Calculations on the reaction Ru(tmm)(CO)3 → Ru(tmm)(CO)2* + CO* (Ru(tmm)(CO)3 = tricarbonyl(trimethylenemethane)ruthenium) at a full inhibitor layer of trimethoxy(propyl)silane (bound by Si(nPr)(OMe)3 → SiC5H13O2* + CH2O* + ½ H2; 2.0 per nm²) on bare tungsten(110) (1.48 nm² cell, gas at 10 Pa) with transition-state theory on optB88-vdW//r²SCAN+rVV10 (remark: not checked against measurements; a spectator ligand has slipped on or left its metal; from a constrained structure, not a true saddle; other bonds change too; the inhibitors move aside, over an unknown barrier; the product can fall back, so it assumes a further step that takes 1 s; the top may be a constrained point on the way into the layer; with estimated vibrations) yield a log10 of the net turnover frequency in s⁻¹ at 150 °C, neglecting competing reactions of -19.1, a log10 of the net turnover frequency in s⁻¹ at 250 °C, neglecting competing reactions of -16.2 and a log10 of the net turnover frequency in s⁻¹ at 350 °C, neglecting competing reactions of -15.7.
Calculations on the reaction O-[C6H11]* + Hf(NMe2)4 → O-Hf(NMe2)3* + [C6H11]NMe2 (Hf(NMe2)4 = tetrakis(dimethylamido)hafnium) at a full inhibitor layer of 3-hexyne (bound by hexyne + H* → C6H11*; 2.5 per nm²), less one molecule per cell, on amorphous HfO2 with 6.7 OH per nm² (1.19 nm² cell, gas at 10 Pa) with transition-state theory on r²SCAN+rVV10 (remark: not checked against measurements; an unconfirmed saddle; one patch of a glass that a learned potential made; the separated products may be too high; with estimated vibrations) yield a log10 of the net turnover frequency in s⁻¹ at 150 °C, neglecting competing reactions of -8.9, a log10 of the net turnover frequency in s⁻¹ at 250 °C, neglecting competing reactions of -8.6 and a log10 of the net turnover frequency in s⁻¹ at 350 °C, neglecting competing reactions of -8.4.
With transition-state theory on rev-vdW-DF2//r²SCAN+rVV10, we obtain for the reaction Ru(PhEt)(Et-chd) → Ru(PhEt)* + Et-chd* (Ru(PhEt)(Et-chd) = (1-ethyl-1,4-cyclohexadiene)(ethylbenzene)ruthenium) at a full inhibitor layer of butylphosphonic acid (bound by BuPO3H2 → PC4H10O3* + ½ H2; 5.7 per nm²) on bare Ru(0001) (1.57 nm² cell, gas at 10 Pa) (remark: not checked against measurements; a surface atom is drawn up, over an unknown barrier; crowded by its periodic images; from a constrained structure, not a true saddle; its electronic state is in doubt; the final products' energy is unknown; the reference layer relaxed to a lower form; with estimated vibrations) a log10 of the net turnover frequency in s⁻¹ at 150 °C, neglecting competing reactions of -81.1, a log10 of the net turnover frequency in s⁻¹ at 250 °C, neglecting competing reactions of -65.6 and a log10 of the net turnover frequency in s⁻¹ at 350 °C, neglecting competing reactions of -55.1.
With transition-state theory on r²SCAN+rVV10, we obtain for the reaction Hf(NEtMe)4 → C12H31HfN4* + H* (by C-H scission; Hf(NEtMe)4 = tetrakis(ethylmethylamido)hafnium) at a full inhibitor layer of butanethiol (bound by BuSH → C4H9S* + ½ H2; 6.1 per nm²), less one molecule per cell, on bare copper(111) (1.48 nm² cell, gas at 10 Pa) (remark: not checked against measurements; a surface atom is drawn up, over an unknown barrier; an unconfirmed saddle; assumes that the H is carried off; with estimated vibrations) a log10 of the net turnover frequency in s⁻¹ at 150 °C, neglecting competing reactions of -24.2, a log10 of the net turnover frequency in s⁻¹ at 250 °C, neglecting competing reactions of -20.4 and a log10 of the net turnover frequency in s⁻¹ at 350 °C, neglecting competing reactions of -17.8.
Calculations on the reaction MoCl5 → MoCl4* + Cl* at a full inhibitor layer of butyltrihydroxysilane (bound by Si(nBu)(OH)3 → SiC4H11O3* + ½ H2; 5.6 per nm²), less one molecule per cell, on bare TiN(100) (1.78 nm² cell, gas at 10 Pa) with transition-state theory on r²SCAN+rVV10 (remark: not checked against measurements; a product has no bond to the surface, and might desorb; an unconfirmed saddle; the adsorbed precursor is ionized, so this holds only at about one per cell; the product can fall back, so it assumes a further step that takes 1 s; with estimated vibrations) yield a log10 of the net turnover frequency in s⁻¹ at 250 °C, neglecting competing reactions of 4.1, a log10 of the net turnover frequency in s⁻¹ at 400 °C, neglecting competing reactions of 2.5 and a log10 of the net turnover frequency in s⁻¹ at 550 °C, neglecting competing reactions of -0.7.
Calculations on the reaction O-[C4H12NSi]* + MoOCl4 → O-MoCl4(O[C4H12NSi])* at a full inhibitor layer of bis(dimethylamino)dimethylsilane (bound by SiMe2(NMe2)2 + H* → SiC4H12N* + C2H7N; 1.8 per nm²) on a-Al2O3 (7.2 OH/nm²) (1.11 nm² cell, gas at 10 Pa) with transition-state theory on optB88-vdW//r²SCAN+rVV10 (remark: not checked against measurements; from a constrained structure, not a true saddle; one patch of a glass that a learned potential made; the product can fall back, so it assumes a further step that takes 1 s; the slab has a lower form; with estimated vibrations) yield a log10 of the net turnover frequency in s⁻¹ at 250 °C, neglecting competing reactions of -6.3, a log10 of the net turnover frequency in s⁻¹ at 400 °C, neglecting competing reactions of -6.6 and a log10 of the net turnover frequency in s⁻¹ at 550 °C, neglecting competing reactions of -7.8.
With transition-state theory on ωB97M-V//r²SCAN+rVV10, we obtain for the reaction C2H5O* + H2 → EtOH + H* at a full inhibitor layer of ethanol (bound by EtOH + OH* → C2H5O* + H2O; 3.4 per nm²) on amorphous SiO2 with 4.1 OH per nm² (1.45 nm² cell, gas at 10 Pa) (remark: r2SCAN+rVV10 missed its lab check on layers' densities and losses; one patch of a glass that a learned potential made; the saddle covers only part of the step; the slab has a lower form) a log10 of the net turnover frequency in s⁻¹ at 150 °C, neglecting competing reactions of -24.6, a log10 of the net turnover frequency in s⁻¹ at 250 °C, neglecting competing reactions of -19.4, a log10 of the net turnover frequency in s⁻¹ at 350 °C, neglecting competing reactions of -15.8 and a log10 of the net turnover frequency in s⁻¹ at 450 °C, neglecting competing reactions of -13.3.
With transition-state theory on rev-vdW-DF2//r²SCAN+rVV10, we obtain for the reaction N-H* + Ru(EtCp)2 → N-Ru(EtCp)* + EtCpH (Ru(EtCp)2 = bis(ethylcyclopentadienyl)ruthenium) at a full inhibitor layer of hexafluoroacetylacetone (enol) (bound by Hhfac + NH2* → C5HO2F6* + NH3; 1.7 per nm²), less one molecule per cell, on amorphous Si3N4 with 4.3 NH2 and 4.3 NH per nm² (1.16 nm² cell, gas at 10 Pa) (remark: not checked against measurements; its edge-sharing tetrahedra may be unusually reactive; one patch of a glass that a learned potential made; the slab has a lower form; with estimated vibrations) a log10 of the net turnover frequency in s⁻¹ at 150 °C, neglecting competing reactions of -18.3, a log10 of the net turnover frequency in s⁻¹ at 250 °C, neglecting competing reactions of -15.1 and a log10 of the net turnover frequency in s⁻¹ at 350 °C, neglecting competing reactions of -12.9.
With transition-state theory on HSE06-D3(BJ)//r²SCAN+rVV10, we obtain for the reaction O-H* + Mo(NMe2)4 → O-Mo(NMe2)3* + HNMe2 (Mo(NMe2)4 = tetrakis(dimethylamido)molybdenum) on hydroxylated monoclinic ZrO2(-111) with 4.5 bridging OH nm⁻² (1.33 nm² cell, gas at 10 Pa) (remark: r2SCAN+rVV10 missed its lab check on sticking probabilities; a lower path may exist; includes a rearrangement of the surface; its electronic state is in doubt) a log10 of the net turnover frequency in s⁻¹ at 150 °C, neglecting competing reactions of 3.9, a log10 of the net turnover frequency in s⁻¹ at 250 °C, neglecting competing reactions of 3.3, a log10 of the net turnover frequency in s⁻¹ at 350 °C, neglecting competing reactions of 1.9 and a log10 of the net turnover frequency in s⁻¹ at 450 °C, neglecting competing reactions of 0.9.
Calculations on the reaction Mo(PhEt)2 → C16H19Mo* + H* (by C-H scission; Mo(PhEt)2 = bis(ethylbenzene)molybdenum) at a full inhibitor layer of butanethiol (bound by BuSH → C4H9S* + ½ H2; 5.9 per nm²), less one molecule per cell, on bare molybdenum(110) (1.54 nm² cell, gas at 10 Pa) with transition-state theory on r²SCAN+rVV10 (remark: not checked against measurements; a structure isn't fully relaxed; an unconfirmed saddle; assumes that the H is carried off; with estimated vibrations) yield a log10 of the net turnover frequency in s⁻¹ at 150 °C, neglecting competing reactions of -13.1, a log10 of the net turnover frequency in s⁻¹ at 250 °C, neglecting competing reactions of -11.0 and a log10 of the net turnover frequency in s⁻¹ at 350 °C, neglecting competing reactions of -9.6.
With transition-state theory on optB88-vdW//r²SCAN+rVV10, we obtain for the reaction O-H* + Ti(NMe2)4 → O-Ti(NMe2)3* + HNMe2 (Ti(NMe2)4 = tetrakis(dimethylamido)titanium) at a full inhibitor layer of butanethiol (bound by BuSH + OH* → C4H9S* + H2O; 2.7 per nm²) on a-TiO2 (4.1 OH/nm²) (1.46 nm² cell, gas at 10 Pa) (remark: not checked against measurements; a lower path may exist; a surface atom is drawn up, over an unknown barrier; from a constrained structure, not a true saddle; one patch of a glass that a learned potential made; the separated products may be too high; the top may be a constrained point on the way into the layer; with estimated vibrations) a log10 of the net turnover frequency in s⁻¹ at 150 °C, neglecting competing reactions of -0.7, a log10 of the net turnover frequency in s⁻¹ at 250 °C, neglecting competing reactions of -2.0 and a log10 of the net turnover frequency in s⁻¹ at 350 °C, neglecting competing reactions of -2.8.